DFT results

[r²SCAN+rVV10] clean (100) surface of TiN, C atom (in C4H12HfN2; bonded to 3 H and N; C-N 1.44 Å) of the adsorbed product of the step Hf(NMe2)3* → Hf(NMe2)2* + NMe2* (earlier: Hf(NMe2)4 dissociates at its bond to NMe2), at a coverage of 0.86/nm² (remark: the program warned about the relaxation's electronic state; the product may have lower forms): min. C-H bond distance = 1.09 Å, longest C-H bond distance = 1.10 Å, height h above the top non-H atom of the adsorbate-free slab = 3.7 Å